crystal; space group; system; functional; remark; result
bare GaAs(110) surface; -; Pt atom (bonded to 4 C, and to As of the surface) of intact adsorbed Pt(MeCp)Me3, adsorbed at a surface density of 0.74 × 10¹⁴ per cm²; HSE06 ΔSCF on r²SCAN+rVV10 geometries; "its lab check passed, but had no case like this; partly dissociated, with a bond stretched by over 18%; its calibration, in a metal, may not carry over; less sure for a transition metal in a compound"; Pt 4f7/2 core ionization energy (relative to the vacuum level of the surface with no adsorbate, calibrated using one experimental peak) 78.32 eV
ZrSSe (S-Zr-Se from the bottom) on PtSe₂ bilayer as its top layer slides from the AbC AbC into the AbC BcA stacking; -; anion positions in capital letters, lowest plane first, strained to remove the lattice mismatch; LDA; "not checked against measurements; the LDA lacks long-range dispersion"; interlayer binding energy for AbC AbC stacking 14.48 meV/Å²
Mo; Im3̄m, No. 229; vacancy-mediated migration of scandium, substitutional on the Mo site, paired with V_Mo; r2SCAN; -; "QTAIM charge of Sc in the ground-state configuration 1.40 e; magnetic moment of the scandium atom in the minimum-energy configuration 0 μ_B; relaxation volume in the lowest-energy state -2.5 Å³; nearest scandium-molybdenum separation in the lowest-energy state 2.75 Å"
monoclinic HfO2(001) on amorphous SiO2; -; "Hf atom (bonded to 6 O at 2.02 to 2.81 Å; 3.1 Å from the defect's centre; 1.1 Å into the monoclinic HfO2 from the interface) at an O vacancy (charge -2; 3.4 Å into the monoclinic HfO2 from the interface) in a stack"; r²SCAN ΔSCF on HSE06 geometries; "atoms' shifts narrowly missed their lab check; one small model of the interface; the frozen core made Hf's shifts 21% too large in test molecules"; XPS binding-energy shift of Hf 4f from the same atom's defect-free value -1.36 eV
amorphous In-Zn oxide (In:Zn = 1:1); -; "O atom (bonded to 2 In and 2 Zn; 2.87 Å from the defect) at an O vacancy (charge +2; the missing O was bonded to 2 In and 2 Zn; nearest metals Zn at 2.1 Å, Zn at 2.2 Å, In at 2.3 Å, In at 2.8 Å and In at 3.3 Å)"; r2SCAN; "such values missed their lab check; a learned potential made the glass"; "NQCC C_Q for ¹⁷O 2.32 MHz; EFG asymmetry parameter η 0.62"
reaction Mo((CH3)3CN)2(N(CH3)2)2(NH3)* → Mo((CH3)3CN)2(N(CH3)2)2(NH2)* + H* on Mo/N-terminated β-Mo2N(001); -; -; harmonic transition-state theory on rev-vdW-DF2; "this method missed its lab check on barriers; a much lower path may exist"; log10(k_rev/s⁻¹) at 300 °C, per site at unit coverages -8.3
a-InGaZnO (In:Ga:Zn = 10:1:1); -; "In atom (neighbours O at 2.06, 2.16, 2.19 and 2.25 Å; H at 1.76 Å; nearest metal Zn at 3.12 Å; 1.76 Å from the defect) at interstitial H (charge -1; as H on metal; nearest metals In at 1.8 Å, In at 2.8 Å, Zn at 2.9 Å, Ga at 3.2 Å and In at 3.2 Å)"; HSE06 on r²SCAN geometries; "such values missed their lab check, which had only other elements; a learned potential made the glass; usually not the lowest form at this charge; includes a lasting rearrangement of the glass"; "¹¹⁵In quadrupolar coupling constant C_Q -290 MHz; EFG asymmetry parameter η 0.47"
amorphous In-Ga-Zn oxide (In:Ga:Zn = 3:2:1); -; "O atom (bonded to 1 In and 2 Ga; 2.77 Å from the defect) at an O vacancy (charge 0; the missing O was bonded to 2 In and 1 Ga; nearest metals In at 1.7 Å, In at 1.9 Å, Ga at 2.6 Å, Ga at 3.1 Å and Ga at 3.4 Å)"; LAK on r²SCAN geometries; "such values missed their lab check; a learned potential made the glass"; NQCC C_Q for ¹⁷O 5.45 MHz
Al₂O₃ (amorphous, 7.2 surface OH per nm²); -; "surface O atom (bonded to 3 Al, and to Ti of the adsorbate; 1.8 Å below the adsorbate-free surface's top heavy atom) beside intact adsorbed Ti(OiPr)4, adsorbed at a surface density of 0.45 × 10¹⁴ per cm²"; r²SCAN+rVV10; "one small patch, and a learned potential made the glass; the surface is metastable, as it has a lower form; a bond of the surface opens"; "shortest O-Al bond distance 1.82 Å; max. O-Al bond distance 1.92 Å; interatomic distance of the O-Ti bond (substrate to adsorbate) 2.28 Å"
AlAs (aluminum arsenide); -; complex of carbon substituting for arsenic and an arsenic vacancy, charge 0, Cs symmetry, local vibrational mode: the 2nd highest of 11 found about its light atoms; PBEsol at r²SCAN's lattice; the defect has a further local mode, which wasn't calculated; harmonic frequency calculated in the 64-atom host supercell with one k-point 605 cm-1
SiC; P6₃mc, No. 186; Sn substituting for Si at the C-core vacancy-type Frank partial dislocation, 4H polytype, b = 1/4[0001], line direction ⟨11-20⟩, fault plane (0001), lowest-energy core found, one defect every 12.3 Å along the line; r2SCAN; -; "d_min(Sn–X) in bulk, X = any neighboring atom, charge state 0 2.09 Å; net charge on the tin atom from Löwdin population analysis, for the bulk defect with total charge 0 1.09 e; relaxation volume Ω_rel in the bulk for charge state 0 9.6 Å³"
a-InGaZnO (In:Ga:Zn = 2:1:3); -; "O atom (neighbours Ga at 1.85 Å (which has 4 O), Zn at 2.06 Å (3 O), In at 2.12 Å (5 O), Zn at 2.16 Å (4 O); 2.47 Å from the defect) at an O vacancy (charge 0; the missing O was bonded to 1 Ga and 2 Zn; nearest metals Ga at 1.4 Å, Zn at 1.5 Å, Zn at 2.1 Å, Zn at 3.1 Å and In at 3.5 Å)"; r²SCAN with a full core hole; "such values missed their lab check; a learned potential made the glass"; "O K-edge XAS onset shift vs. the same atom in the defect-free structure 0.14 eV; change in oxygen K-edge X-ray absorption centroid energy from that of the same atom without the defect -0.05 eV"
tetragonal SrTiO₃(001) with a TiO₂ top layer, initially bare, after 0.8 HCl per nm² are adsorbed; -; 1.21 nm^2 surface supercell; r²SCAN+rVV10; -; "valence band edge of the top half of the slab, referenced to the vacuum level -6.37 eV; E_CBM − E_vac for the slab's top half -4.39 eV"
interstitial H near the interface of pseudomorphic In0.5Ga0.5P on GaAs(001); -; 5.3 Å into the In0.5Ga0.5P from interface 1, bonded to 1 P at charge +1, bonded to 1 Ga at charge -1; HSE06; "one site in one model; a metastable level; its depth differs with its charge; this method missed its lab check; includes rebonding"; "optical (vertical) defect level for charge +1 → 0, referenced to the valence band edge of GaAs 1.51 eV; energy gained by relaxing the defect in charge state 0 from the geometry of charge state +1 0.33 eV; optical (vertical) defect level for charge 0 → +1, referenced to the valence band edge of GaAs 0.50 eV; energy gained by relaxing the defect in charge state +1 from the geometry of charge state 0 0.69 eV; ΔQ between the relaxed geometries of charge states +1 and 0 7.7 amu^½ Å"
diamond(111), with one H on each top C atom, after adsorbing 9.1 O per nm²; -; removal of one surface atom as CO(g), 0.88 nm^2 surface supercell; RPBE//r²SCAN+rVV10; "not checked against measurements; an upper bound"; removal energy at the easiest site found, with any ligands taken from the surface 4.23 eV
bilayer of GaSe-type Ga2SeTe (Se-Ga-Ga-Te from the bottom) on GaSe-type Ga2SeTe (Te-Ga-Ga-Se from the bottom) with its upper layer shifted 5/6 of the cell's long diagonal from AbbA AccA stacking; -; sites lettered from the bottom, anions in capitals, AbbA BaaB is at 1/3; r²SCAN+rVV10; not checked against measurements; "energy referenced to the AbbA BaaB stacking configuration 49.41 meV per unit cell; d_int (distance between the layers' facing atomic planes) 3.664 Å"
cleavage of the Hf–O bond by H₂SO₄ in water for the Hf(OH)₃-OHf(OH)₃ cluster model of HfO₂; -; explicit solvation by 3 extra waters, 1 molar etchant in preassociated form, bond from metal to entering group formed first; r²SCAN-D4/SMD//B3LYP-D4; "this method missed its lab check; includes the metal's uptake of water; the metal may hold too few waters; forms with a further bridge, which can be much lower, were left out"; relative Gibbs energy of TS1 (Hf-O formation, 25 °C, separated reactants taken as zero) -121.3 kJ/mol
solute Si at a Σ = 3 (110) twist boundary in BCC W; -; lowest-energy site, one solute atom per 0.85 nm²; r2SCAN; -; "distance between the silicon solute and its closest tungsten neighbor 2.66 Å; net Bader charge of the Si solute -0.44 e; volume of the Voronoi polyhedron around the Si solute 15.8 Å³"
bare (001) surface of monoclinic HfO₂; -; "C atom (bonded to H, 2 C and Ru; one of 4 alike) of intact adsorbed Ru(EtCp)2, adsorbed at a surface density of 0.95 × 10¹⁴ per cm²"; r²SCAN+rVV10; "the surface is metastable, as it has a lower form; partly dissociated, with a bond stretched by over 18%; a bond of the surface opens"; "length of the C–H bond 1.08 Å; lower end of the C–C bond-length range 1.42 Å; longest C-C bond distance 1.45 Å; length of the C–Ru bond 2.13 Å; height above the topmost non-hydrogen atom of the adsorbate-free surface 4.1 Å"
V₂AlC (vanadium aluminum carbide); P6₃/mmc, No. 194; indium substituting for vanadium; r2SCAN; not checked against measurements; solution energy of In relative to bulk In and bulk V 3.97 eV
a-InGaZnO (In:Ga:Zn = 1:3:6); -; "Zn atom (with a share of the trapped electrons; neighbours O at 1.99, 2.04 and 2.09 Å; nearest metal Ga at 2.36 Å; 4.92 Å from the defect) at interstitial H (charge -1; as a hydroxyl; nearest metals Zn at 2.4 Å, Ga at 2.4 Å, Ga at 2.6 Å, Ga at 2.8 Å and Zn at 3.1 Å)"; LAK on r²SCAN geometries; "such values missed their lab check; a learned potential made the glass; metals trap two of the electrons, and in HSE06 such forms are almost never as stable as charge +1"; "⁶⁷Zn NMR quadrupolar coupling parameter C_Q 31.3 MHz; EFG asymmetry parameter η 0.52"
α-cristobalite SiO₂(101) surface with 4.9 NH₂ groups per nm²; -; etch step (*O)3Si(NH2) + HF(g) → (*O)3SiF + NH3(g) (HF replacing NH2, with a neighbouring group of the surface as the proton's relay), supercell cross-section 1.63 nm²; HSE06-D3(BJ)//r²SCAN+rVV10 with a CCSD(T) cluster correction; "r2SCAN+rVV10 missed its lab check on barriers; the surface is metastable, as it has a lower form"; "barrier height ΔE‡ above the adsorbed pre-reaction complex 1.29 eV; barrier height relative to the separated reactants 0.74 eV; transition-state energy relative to the adsorbed products 1.84 eV"
reaction ZrCpCl3* → ZrCl3* + (Cp)* on Al-terminated D023-ZrAl3(110); -; -; rev-vdW-DF2; "this method missed its lab check; DFT didn't follow the whole path"; "activation energy from the adsorbed reactant 1.29 eV; apparent activation energy relative to the gas-phase reactant -0.34 eV"
amorphous In-Ga-Zn oxide (In:Ga:Zn = 3:1:1); -; "O atom (bonded to 3 In and 1 Ga; 3.71 Å from the defect) at interstitial H (charge +1; as a hydroxyl; nearest metals In at 2.4 Å, Zn at 2.6 Å, In at 2.6 Å, In at 2.9 Å and Ga at 3.0 Å)"; LAK on r²SCAN geometries; "such values missed their lab check; a learned potential made the glass"; NQCC C_Q for ¹⁷O 1.00 MHz